Computed values

At the r²SCAN level, InPaO4 (Pbcn) shows a shear modulus of 60 GPa and a Young's modulus of 161 GPa.